{"compound": "monolayer of In₂Se₃ based on the α-In₂Se₃ structure", "system": "uniform polarization reversal at fixed lattice, starting with the fourfold metal below and sixfold above, s is the path length over all atoms", "method": "r2SCAN+rVV10", "remark": "not checked against measurements", "height of the middle anion above the metals' mean at s = 1.99 Å [Å]": 0.13, "height of the middle anion above the metals' mean at s = 2.31 Å [Å]": 0.05, "height of the middle anion above the metals' mean at s = 2.55 Å [Å]": 0.00}